formula; space group; case; lab value; theory; remark; result
WMo₂Si₆; C222, No. 21; (001) surface plane, 6.6 Å thick; -; rSCAN; -; workfunction 4.29 eV
PtPdTe2Se2; Pm; neutral Se-on-Pd antisite, 24-atom cell, from the pure elements; -; DFT-PBE; doubtful: it includes the strain energy of another functional's geometry; energy of formation 1.31 eV
WC; Immm, No. 71; Ge atom occupying a C lattice site (Ge_C), (110)-oriented, in-plane biaxial strain of -1.5%, 1 of 16 sites doped; -; DFT-PBEsol; -; "length of lattice vector a 3.026 Å; unit-cell parameter b 3.224 Å; c 4.280 Å; doped-site bond distance d_avg, averaged over the 6 nearest neighbours 2.436 Å; relative change in volume per atom 3.517 %"
HfZr2N3; I4/mmm; (110) surface, 6.9 Å film; -; DFT (LDA); -; workfunction 2.46 eV
TiAu3; I4/mmm; (100) surface, 4.3 Å film; -; DFT-PBE; -; workfunction 4.92 eV
Fe; -; thin (001)-oriented layer, approximately 7 Å thick, with Ti on the outermost Fe sites; -; WC; doubtful; net magnetic moment μ 0.85 μB per atom
W₃S₄Se₂; Cm, No. 8; freestanding sheet, 2-layer; -; PBE+D3(BJ); -; "nearest-neighbor distance averaged over all atoms 2.435 Å; thickness between the outermost atoms 9.525 Å; mean interlayer spacing ⟨d⟩ 6.219 Å"
tetragonal WSi₂; I4/mmm, No. 139; (001) surface plane, 3.9 Å thick; -; AM05; doubtful: it includes the strain energy of another functional's geometry; E_surf 2.72 J/m^2
Ba₂ZrTiO₆; P4mm, No. 99; N atom occupying an O lattice site (N_O) (next to 2 Zr), substitution level 1/24; -; RPBE; -; "net spin magnetisation per cell 1 Bohr magnetons; highest spin magnetic moment among all atomic sites 0.700 Bohr magnetons"
NbWSe₂Te₂; P3m1, No. 156; -; -; rev-vdW-DF2; -; "length of lattice vector a 3.491 Å; c 13.56 Å"
InS; R3m, No. 160; freestanding sheet, 4-layer; -; DFT (LDA); -; electron affinity (EA) 5.12 eV
rock-salt NaCl; Fm3̄m, No. 225; -; formation enthalpy -411.3 kJ/mol (cubic, 298 K); DFT-PBEsol; -; heat of formation -1.84 eV/atom
Y₂TaNbO₈; C2, No. 5; N atom occupying an O lattice site (N_O) (site 1 of 4), substitution level 1/16; -; DFT (r2SCAN); -; "length of lattice vector a 7.020 Å; unit-cell parameter b 11.00 Å; c 5.053 Å; mean dopant–nearest-neighbour distance 1.977 Å; relative change in volume per atom 0.679 %"
YCl₃; C2/m, No. 12; -; -; DFT (r2SCAN); -; one-third of the trace of the high-frequency dielectric tensor 2.804
BiTaO₄; I4₁/amd, No. 141; (110) surface plane, 10.5 Å thick; -; DFT-PBE; -; ionization energy 7.35 eV
HfIr3; -; (111) film, about 9 Å thick, with V for the outermost Hf; -; DFT-PBEsol; -; workfunction 5.17 eV